## V_O + 2 H near the amorphous SiO₂/amorphous InGaZnO₄ interface, model 2, within non-crystalline InGaZnO₄, 0.5 Å from interface no. 1
r²SCAN results
remark: one site in one model; shallow levels aren't counted; the passivant doesn't stay bonded at the defect; a nearby site is lower; a lower state of another sort isn't counted; includes a wider rearrangement of the stack
lowest-formation-energy charge state with the Fermi level at the valence band edge of amorphous InGaZnO₄: 4 e
stable charge state with the Fermi level at the conduction band minimum of a-InGaZnO₄: 2 e

## V_O–N complex near the a-Al₂O₃/a-InGaZnO₄ interface, within non-crystalline Al₂O₃, 2.0 Å from interface no. 1
HSE06 results
remark: one site in one model; shallow levels aren't counted; includes a wider rearrangement of the stack
lowest-formation-energy charge state with the Fermi level at the valence band edge of amorphous InGaZnO₄: 3 e
stable charge state with the Fermi level at the conduction band minimum of a-InGaZnO₄: -1 e